Task: estimate the r2SCAN+rVV10 result for half-Heusler TiCoSb (space group F-43m).
Answer: volumetric mass density 7.64 g/cm^3, energy above the convex hull of competing phases -284 meV per atom and cohesive energy 4.90 eV/atom

Q: What does DFT (r2SCAN) give for RbZrTi4NbSi10Sb2 (space group Imm2)?
A: The volumetric mass density is 4.92 g/cm^3, the energy above the convex hull of competing phases is 52 meV per atom, the cohesive energy is 4.93 eV/atom and the N(E_F) is 0.33 per eV per atom.

Q: What does r2SCAN+rVV10 give for Cs2CuTaSe4 (space group P2/c)?
A: The volumetric mass density is 5.34 g/cm^3, the energy above the convex hull of competing phases is -12 meV per atom and the cohesive energy is 4.26 eV/atom.

Q: What does DFT (r2SCAN) give for CaMgSe2 (space group R-3m)?
A: The volumetric mass density is 3.99 g/cm^3, the energy above the convex hull of competing phases is 29 meV per atom and the cohesive energy is 4.09 eV/atom.

Task: estimate the DFT (r2SCAN) result for KTi12Ga3C6O6 (space group P-62m).
Answer: volumetric mass density 4.42 g/cm^3, energy above the convex hull of competing phases 68 meV per atom, cohesive energy 6.24 eV/atom and N(E_F) 0.43 per eV per atom

Q: What does r2SCAN+rVV10 give for CsHf8N10 (space group R3m)?
A: The volumetric mass density is 10.34 g/cm^3, the cohesive energy is 7.20 eV/atom and the N(E_F) is 0.12 per eV per atom.

Q: What does DFT (r2SCAN) give for Ta4VW2Sn2 (space group I4/mmm)?
A: The volumetric mass density is 14.12 g/cm^3, the energy above the convex hull of competing phases is 220 meV per atom, the cohesive energy is 6.44 eV/atom and the N(E_F) is 0.69 per eV per atom.

Task: estimate the DFT (r2SCAN) result for KNi5Ge3 (space group P4/mmm).
Answer: volumetric mass density 6.42 g/cm^3, cohesive energy 4.17 eV/atom and N(E_F) 0.347 per eV per atom